First-principles data

r2SCAN+rVV10 run on BiIn2Te in R-3m, No. 166 finished: compression modulus = 51 GPa
DFT-r2SCAN run on Ba3O(TeO3)2 in P-1 finished: compression modulus = 35 GPa
DFT-r2SCAN run on Al8Nb3Ti in P4mm, No. 99 finished: compression modulus = 135 GPa
r2SCAN+D4 run on BiSbSe3 in P2_1/c, No. 14 finished: compression modulus = 21 GPa
DFT-r2SCAN run on IrLaO in Cmcm, No. 63 finished: compression modulus = 96 GPa
DFT-r2SCAN run on Hf2Te in P6_3/mmc, No. 194 finished: compression modulus = 106 GPa
DFT-r2SCAN run on SnSrTe2 in Pmn2_1, No. 31 finished: compression modulus = 31 GPa
DFT-r2SCAN run on BaVO6P in P2_1/c, No. 14 finished: compression modulus = 73 GPa
r2SCAN+rVV10 run on Ba3Ca2Bi3 in P63/mcm finished: compression modulus = 30 GPa
DFT-r2SCAN run on Lu2Si2O7 in P4_32_12, No. 96 finished: compression modulus = 171 GPa
DFT-r2SCAN run on Mo13Se25 in R3, No. 146 finished: compression modulus = 34 GPa
DFT-r2SCAN run on Ag2SrO2 in I4_1/amd, No. 141 finished: compression modulus = 75 GPa
r2SCAN+D4 run on alphaII-VO5P finished: compression modulus = 52 GPa
r2SCAN+rVV10 run on VO2F·H2O in Pc finished: compression modulus = 43 GPa
DFT-r2SCAN run on TaZrRa2O6 in R-3m, No. 166 finished: compression modulus = 173 GPa
r2SCAN+rVV10 run on ReCu2Cl6 in R-3, No. 148 finished: compression modulus = 28 GPa
DFT-r2SCAN run on NaC6 in P6/mmm, No. 191 finished: compression modulus = 128 GPa
DFT-r2SCAN run on Ga3Hg5La2 in Cmmm, No. 65 finished: compression modulus = 50 GPa
r2SCAN+rVV10 run on (H3O)CdCl2F in P-3m1 finished: compression modulus = 24 GPa
DFT-r2SCAN run on Al4RhRu3Sc2 in Amm2, No. 38 finished: compression modulus = 165 GPa
r2SCAN+U run on YFe2O5 in P21/c finished: compression modulus = 167 GPa
r2SCAN+rVV10 run on MgAg2GeS4 in I-4, No. 82 finished: compression modulus = 63 GPa
DFT-r2SCAN run on Sc2Ba3O5Cl2 in I4/mmm, No. 139 finished: compression modulus = 73 GPa
r2SCAN+U run on SnV9O25 in P-1 finished: compression modulus = 39 GPa
DFT-r2SCAN run on Zn4O7B2 in F4_132, No. 210 finished: compression modulus = 134 GPa
DFT-r2SCAN run on KPt3Ga4 in P4/mmm finished: compression modulus = 98 GPa
r2SCAN+rVV10 run on CaAl2Se4 in P-3m1 finished: compression modulus = 35 GPa
DFT-r2SCAN run on Sc3CsO5 in Cmcm, No. 63 finished: compression modulus = 85 GPa
DFT-r2SCAN run on YPd2Si in Pnma finished: compression modulus = 136 GPa
DFT-r2SCAN run on Ag2SiF6 in C2/m, No. 12 finished: compression modulus = 26 GPa
DFT-r2SCAN run on Ga3Rh10Ti7 in P4/mmm, No. 123 finished: compression modulus = 212 GPa
r2SCAN+D4 run on Zr2N2Te in P2_1/m, No. 11 finished: compression modulus = 109 GPa